Simulation summary

According to EAM (force field), B2 AlCo (+2% biaxial strain in the (111) plane) (remark: without LO-TO splitting) has a maximum zone-center phonon frequency (no LO-TO splitting) of 303 cm^-1.
According to RS-DDH, RbBa2TlI6 (R3) has a calculated E$_{gap}$ of 5.87 eV.